otherwise clean silicon (001)-(2×1) surface, reaction GeH3* → GeH2* + H* (decomposition of an adsorbed fragment; the group's H moves to a surface Si atom that is bonded to its site, and its Ge atom bonds to a surface Si atom that is bonded to its site) at neighbouring atoms of two dimers in one row (Si-GeH3 and Si-H), 2.36 nm² simulation cell | transition-state theory on rev-vdW-DF2//r2SCAN+rVV10 (remark: r2SCAN+rVV10 missed its lab check on barriers; a state with two lone dangling bonds may have a lower, spin-polarized form; the path was followed in a higher electronic state) | log10 of the rate constant of crossing the barrier in s⁻¹ (400 °C): 10.4 | log10 of the rate constant of crossing the barrier in s⁻¹ (600 °C): 10.8 | log10 of the rate constant of crossing the barrier in s⁻¹ (800 °C): 11.1 | log10 of the rate constant of crossing the barrier in s⁻¹ (1000 °C): 11.2
hydroxylated α-cristobalite SiO₂(101) with 4.9 single silanols per nm², reaction O-HfI3* + H2O → O-HfI2(OH)* + HI (co-reactant's ligand exchange; following O-H* + HfI4 → O-HfI3* + HI; the grafted Hf is bonded to one O and one OH of the surface), 1.63 nm² simulation cell | transition-state theory on RPBE//r2SCAN+rVV10 (remark: r2SCAN+rVV10 missed its lab check on barriers; the products lie above the transition state) | log10 of the rate constant of crossing the barrier in s⁻¹ (from the adsorbed state, 400 °C): 7.2